Computed values

When Hf2MnRh (#123) is calculated with RPA@r²SCAN, the energy of formation is -0.62 eV/atom.

When La2AsBi (#166) is calculated with PBEsol (remark: without LO-TO splitting), the top optical phonon is 143 cm-1.